When a C atom (in a molecule with no bond to the surface; bonded to H and 2 C; one of 3 alike) of intact adsorbed pyridine on am-SiO₂ with a surface OH concentration of 4.1 per nm² (surface coverage 0.69 nm⁻²) is calculated with HSE06 ΔSCF on r2SCAN+rVV10 geometries (remark: its lab check passed, but had no case like this; one small patch, and a learned potential made the glass; the surface is metastable, as it has a lower form), the BE(C 1s) relative to E_vac of the surface prior to adsorption (single-line experimental calibration) is 290.59 eV.